Computed values

Compound & Space group & System & Method & Work function [eV] \\
\hline
HgSnSe & Cmme & (111) surface, ending in Hg over Sn & r²SCAN+rVV10 & 4.02 \\
orthorhombic CuTiGe & Pnma & (210) surface plane, Ge termination above Ti & r²SCAN & 4.56 \\